crystal; system; functional; remark; net Rh growth per cycle (200 °C) [atoms/nm²]; net Rh growth per cycle (300 °C) [atoms/nm²]
thermal ALD of Rh on Rh(111) from RhF6, then HCHO; doses: 10 Pa for 2 s then 100 Pa for 10 s, with 5 s purges; a mean-field microkinetic model on rev-vdW-DF2 (worse than guessing on published processes); "this model missed its lab check; saturation is unsure, as dense layers rebuild the surface; no growth of Rh, with solid RhF3 favoured; that may be false, as this functional puts deposition too far uphill; a gap in growth may be false, as a full layer can jam in the model"; 0.00; 0.00